{"compound": "MgBeSe2", "space_group": "I-42d", "method": "LDA", "mean electronic relative permittivity": 5.569, "long-wavelength refractive index (mean over directions)": 2.360, "birefringence (extraordinary less ordinary index)": -0.013}
{"compound": "As2O3", "space_group": "P31c", "system": "at 5 GPa", "measured": "As2O3 (claudetite, P21/c) at ambient pressure: size of the birefringence = 0.14 (greatest minus least index); As2O3 (cubic (arsenolite), Fd-3m) at ambient pressure: refractive index = 1.755 (single crystal, at 589 nm)", "method": "r2SCAN+D3(BJ)", "mean electronic relative permittivity": 4.754, "long-wavelength refractive index (mean over directions)": 2.180, "birefringence (extraordinary less ordinary index)": 0.237}
{"compound": "LiTlS", "space_group": "P3m1", "system": "+3.38% shear strain between [0001] and [1-100]", "method": "AM05", "mean electronic relative permittivity": 6.474, "long-wavelength refractive index (mean over directions)": 2.544}
{"compound": "Mg2SiTe2Se2", "space_group": "Fmm2", "method": "HLE16", "mean electronic relative permittivity": 4.466, "long-wavelength refractive index (mean over directions)": 2.113}